DFT results

r²SCAN+rVV10 predicts that KTl6MoP8O16F16 (C2/m) (remark: the magnetic order is undecided) has a largest atom-resolved magnetic moment of 3.25 μ_B, a saturation magnetic polarisation J_s of 0.08 T and a FM stabilisation energy against the most favourable competing order of 0.0 meV per magnetic atom. r²SCAN+rVV10 predicts that Al2SbAs (Pmm2) has a volume per atom of 25.8 Å³ per atom. RPBE gives a (001)-oriented surface of Ta2ReB2 (Pmmn) (remark: on (001), nearest to Ta) a RPBE energy barrier for dissociative chemisorption of N2(g) of 0.01 eV. r2SCAN meta-GGA gives eta2-CuAl a bulk modulus B_0 of 127 GPa. r2SCAN meta-GGA predicts that Zn8Ge3SiO16 (P2) has an E_form of -1.86 eV/atom. r2SCAN meta-GGA gives Ti4CrC5 (I4/m) a total magnetic moment per atom of 0.00 Bohr magnetons per atom. r²SCAN+rVV10 gives Ac2MgIr (Fm-3m) a volume per atom of 28.3 Å³ per atom. r²SCAN+rVV10 predicts that Y3HO3ClF (P-3m1) has a mass per unit volume of 4.48 g/cc, a decomposition energy (negative if stable) of 52 meV per atom and an atomisation energy per atom of 6.29 eV/atom. r2SCAN meta-GGA gives Hf3W4C7 (P63/mmc) a volume per atom of 11.1 Å³ per atom. r2SCAN meta-GGA gives UAl3 (I4/mmm) a shear modulus of 37 GPa and an E-modulus of 95 GPa. r2SCAN meta-GGA predicts that CrPt4Ga2 (P-1) has a largest atom-resolved magnetic moment of 3.16 μ_B, a saturation magnetic polarisation J_s of 0.00 T, a spin polarization ratio at the Fermi energy (absolute value) of 0.00 % and a FM stabilisation energy against the most favourable competing order of -204 meV per magnetic atom. r²SCAN+rVV10 predicts that Mg4Se3S (Pm-3m) has a volume per atom of 19.6 Å³ per atom. r²SCAN+D4 gives ThHf2Se6 (P-31m) a bulk modulus B_0 of 28 GPa. r2SCAN meta-GGA predicts that a (11-22)-oriented surface of ZrWGe4 (P6422) has a work function of 4.21 eV. HSE06 hybrid DFT gives SrBiNiTaO6 (R3) a computed bandgap energy of 3.87 eV. r²SCAN+U gives orthorhombic perovskite LaVO3 an E_form of -3.27 eV/atom.